First-principles data

We ran r²SCAN on the 13 non-hydroxyl O atoms (those within 4 Å of the defect) at interstitial H (charge +1; as a hydroxyl; nearest metals Ga at 2.5 Å, In at 2.7 Å, In at 2.9 Å, Zn at 3.1 Å and Ga at 3.1 Å) in a-InGaZnO (In:Ga:Zn = 2:3:1) (remark: not checked against measurements; a learned potential made the glass; without the cell's charged background, about 0.2 eV higher per unit of positive charge) and found that its mean initial-state O 1s binding-energy shift (relative to the same atoms without the defect) is 0.15 eV.
We ran HSE on an Y_Zr-V_O pair in zircon-type ZrSiO4 (q = 0, S = 1/2, approximate Cs symmetry) (remark: this charge is never the stable one) and found that its net spin on all the O atoms is 0.32 electrons, its net spin on all the Si atoms is 0.55 electrons, its net spin on all the Y atoms is 0.06 electrons and its net spin on all the Zr atoms is 0.06 electrons.
We ran PBEsol on HSE06 geometries on an Ag_Zn-V_O pair in wurtzite zinc oxide [No. 186] (charge 0, spin 1/2, about Cs symmetry, nucleus: Zn with 3 O at 1.94 to 1.95 Å, 2.77 Å from the atom with the most spin, mean of 2 alike) (remark: this charge is never the stable one; the isotropic part lacks core polarization) and found that its isotropic ⁶⁷Zn hyperfine coupling a is 58.1 MHz and its axial ⁶⁷Zn hyperfine coupling b (A∥ = a + 2b) is 5.40 MHz.
When AlN (wurtzite), Zn content 16.7% and Si content 16.7% of cation sites (-3% biaxially strained (0001) film, disorder represented by a single Al32Zn8Si8N48 SQS, concerted polarization flip through the flat-layered hexagonal structure) is calculated with r²SCAN+rVV10 (remark: not checked against measurements), the switching barrier is 689.5 meV per formula unit, the energy of the reversed state relative to the start, with the dopants left in place is 0.3 meV per formula unit and the spontaneous polarization (half the charge switched along c) is 152.4 μC/cm².
When the etch step (*Si)2(*SiCl)SiCl + Br2(g) → (*Si)2SiBrCl + *SiBrCl (Br2 breaking the Si-Si dimer bond) on (100) silicon with a 2×1 dimer reconstruction and every dimer atom singly Cl-terminated (in-plane cell area of 1.18 nm²) is calculated with RPBE//r²SCAN+rVV10 (remark: r2SCAN+rVV10 missed its lab check on barriers; a ligand bridges two atoms, which the equation doesn't show; a lower path may exist), the reverse barrier is 0.51 eV.
When a Si atom (in Cl3Si; bonded to 3 Cl, and to Pt of the surface) of reacted SiHCl3 (split into Cl3Si (on Pt) and H (on Pt)) on pristine Pt(111) (surface coverage 0.94 nm⁻²) is calculated with r²SCAN+rVV10 (remark: other products may be lower), the shortest bond length Si-Cl is 2.05 Å, the longest bond length Si-Cl is 2.11 Å, the bond length Si-Pt (to the surface) is 2.24 Å and the height above the adsorbate-free surface's top heavy atom is 2.3 Å.
When an O_i-O_i pair in hexagonal lanthanum oxide (charge -2, at a 6-fold site of O, C1 symmetry, local vibrational mode: the 2nd highest of 6, mostly of atoms other than the defect's O and O) is calculated with r²SCAN (remark: its lab check passed, but had no case like this), the isotope shift of the harmonic wavenumber (¹⁸O in place of ¹⁶O at both of the defect's O) is -0.5 cm-1.
We ran PBEsol on HSE06 geometries on a B_C-Sc_Si pair in 4H-silicon carbide [No. 186] (4H crystal, complex on hexagonal (h) carbon and cubic (k) silicon sites, Q = -1, electron spin 1/2, roughly Cs geometry) and found that its net spin on all the B atoms is 0.49 electrons, its net spin on all the C atoms is 0.20 electrons, its net spin on all the Sc atoms is 0.20 electrons and its net spin on all the Si atoms is 0.11 electrons.
We ran scalar-relativistic LDA on a single gas-phase pair of neutral Tc and Re atoms (classical trajectories on the repulsive branch of the lowest potential curve found, at the stated c.m. energy) (remark: not checked against measurements) and found that its momentum-transfer cross section (at 100 eV) is 4.63 Å², its momentum-transfer cross section (at 300 eV) is 3.21 Å², its momentum-transfer cross section (at 1000 eV) is 1.93 Å² and its momentum-transfer cross section (at 3000 eV) is 1.09 Å².
When a Ca_Ga-Mn_Ga pair in wurtzite gallium nitride (net magnetization 3 μB (q = 0), 4 μB (q = -1)) is calculated with r²SCAN (remark: such values missed their lab check), the relaxation energy (charge 0, from the geometry of charge -1) is 0.56 eV, the Huang Rhys factor (charge 0, from the geometry of charge -1) is 9.4, the effective phonon energy (charge 0, along the 0/-1 configuration coordinate) is 52 meV, the relaxation energy (charge -1, from the geometry of charge 0) is 0.62 eV, the Huang Rhys factor (charge -1, from the geometry of charge 0) is 11 and the effective phonon energy (charge -1, along the 0/-1 configuration coordinate) is 52 meV.
We ran r²SCAN-D4/SMD//B3LYP-D4 on the aqueous oxidation of the Si-H bond of Si(NH2)3-H (a cluster model of hydrogen-rich nitride or polysilazane) by HO2⁻ (3 extra explicit H2O, [etchant] = 1 M, multistep oxidation pathway) (remark: this method missed its lab check) and found that its Gibbs energy barrier at 25 °C (largest rise from the reactants or any minimum reached first) is 40.7 kJ/mol and its log10 of the Eyring rate per bond in s⁻¹ (25 °C, 1 mol/L of etchant) is 5.7.
When N_O in monoclinic zirconia [No. 14] (O site, CN = 3 (Zr), d_avg = 2.09 Å, M = 1 μB (q = +4), 0 μB (q = +3), metastable at q = +3) is calculated with HISS (remark: it has rearranged away from the named sites; one charge is never the lowest (negative U); the host also self-traps holes; such values missed their lab check), the vertical emission energy if radiative (hole capture at charge +3) is 0.51 eV and the vertical photoionization energy (hole release from charge +4) is 4.30 eV.